{"formula": "Lu2ZnNi2", "sg": "Immm", "xc": "DFT-r2SCAN", "electronic density of states near the Fermi level (within about 0.2 eV) [states/eV per atom]": 0.547, "polycrystalline shear modulus in the Voigt-Reuss-Hill approximation [GPa]": 43.14, "Hill Young's modulus E_H [GPa]": 113.9, "ν_H": 0.320, "aggregate compressional wave velocity V_P [km/s]": 3.967, "transverse acoustic velocity v_T in polycrystalline form [km/s]": 2.043}
{"formula": "Al₄CoRu₃", "sg": "I4/mmm", "xc": "DFT-PBEsol", "electronic density of states near the Fermi level (within about 0.2 eV) [states/eV per atom]": 0.660}
{"formula": "BaCuGa2", "sg": "Cmcm", "xc": "DFT-HSE06", "electronic density of states near the Fermi level (within about 0.2 eV) [states/eV per atom]": 0.350}
{"formula": "GaNi₂Co", "sg": "P4/mmm", "case": "(001) in-plane biaxial strain of -1%", "xc": "LDA (VWN)", "electronic density of states near the Fermi level (within about 0.2 eV) [states/eV per atom]": 1.204, "avg. Fermi velocity v_F [10⁵ m/s]": 1.948, "spin polarisation in the vicinity of the Fermi level [%]": -66.33, "maximum atom-resolved spin moment [μ_B]": 1.195}
{"formula": "Co5PdNi2", "sg": "R3m", "xc": "SOGGA", "electronic density of states near the Fermi level (within about 0.2 eV) [states/eV per atom]": 1.213, "spin polarisation in the vicinity of the Fermi level [%]": -72.89, "maximum atom-resolved spin moment [μ_B]": 1.739}
{"formula": "Ir₂Mg₄YSr", "sg": "Amm2", "xc": "DFT (LDA)", "electronic density of states near the Fermi level (within about 0.2 eV) [states/eV per atom]": 0.557}
{"formula": "L21 Co₂FeGe", "case": "(001) in-plane biaxial strain of -1%", "xc": "DFT-r2SCAN", "electronic density of states near the Fermi level (within about 0.2 eV) [states/eV per atom]": 0.159, "avg. Fermi velocity v_F [10⁵ m/s]": 9.573, "spin polarisation in the vicinity of the Fermi level [%]": 88.40, "maximum atom-resolved spin moment [μ_B]": 3.099, "E(ε) − E(0) [meV per atom]": 1.903, "avg. in-plane stress (+ = tension) [GPa]": -2.720}
{"formula": "SrHgIn3", "sg": "I4mm", "case": "on the lattice of SrCuIn3", "xc": "DFT-HSE06", "electronic density of states near the Fermi level (within about 0.2 eV) [states/eV per atom]": 0.221}